| Compound | System | Method | Remark | ¹⁷O C_Q [MHz] |
|---|---|---|---|---|
| amorphous InGaZnO4 (cooled at 270 K/ps) | O atom (bonded to 1 In, 1 Ga and 1 Zn; 2.57 Å from the defect) at interstitial H (charge -1; as a hydroxyl; nearest metals Ga at 2.4 Å, In at 2.6 Å, In at 2.6 Å, Zn at 3.0 Å and Ga at 3.2 Å) | HSE06 on r²SCAN geometries | such values missed their lab check; a learned potential made the glass; it may ionize in a larger cell; metals trap two of the electrons, and in HSE06 such forms are almost never as stable as charge +1; includes a lasting rearrangement of the glass | 5.12 |